Computed values

Nb2AuAl in P4/mmm, #123 / DFT (r2SCAN) / ΔE_f -0.32 eV per atom
BaAg2CuV2O8 in P-1, #2 / r²SCAN+U / ΔE_f -1.93 eV per atom
CuZnF5 in P2_1/c, #14 / DFT (r2SCAN) / ΔE_f -2.02 eV per atom
PtBeSi in Pnma, #62 / DFT (r2SCAN) / ΔE_f -0.55 eV per atom
Ni5PdCu6 in Immm / DFT (r2SCAN) / ΔE_f 0.06 eV per atom
Pd5GaAs in P4/mmm, #123 / DFT (r2SCAN) / ΔE_f -0.50 eV per atom
Cs2Mg3VF12 in C2/m, #12 / r²SCAN+U / ΔE_f -3.48 eV per atom
Zr3Fe8Al in P3m1 / DFT (r2SCAN) / ΔE_f -0.18 eV per atom
CeYS3 in Pnma, #62 / DFT (r2SCAN) / ΔE_f -2.42 eV per atom
Pb4SeCl6 in Cm, #8 / r²SCAN+rVV10 / ΔE_f -1.29 eV per atom
MoPt4 in I4/m, #87 / DFT (r2SCAN) / ΔE_f -0.28 eV per atom
Y3Pd2AuIn3 in P-62m, #189 / DFT (r2SCAN) / ΔE_f -0.87 eV per atom
AgCrMo2O8 in P-3m1, #164 / r²SCAN+U / ΔE_f -1.80 eV per atom
Sr3CrSbO7 in I4mm, #107 / r²SCAN+U / ΔE_f -2.67 eV per atom
Pr7Pt3 in P63mc / DFT (r2SCAN) / ΔE_f -0.79 eV per atom
V2MoTe6 in C2/m, #12 / r²SCAN+rVV10 / ΔE_f -0.35 eV per atom